Calculated properties

Crystal & Symmetry & System & Theory & Remark & Emission width at 0 K (hole capture at charge -2) [eV] \\
\hline
monoclinic HfO2 & P21/c & vacancy of Hf, net spin 1 μB at charge -1 and 0 μB at charge -2, in a metastable form at charge -1 & HISS & one charge is never the lowest (negative U); the host also self-traps holes; such values missed their lab check & 0.58 \\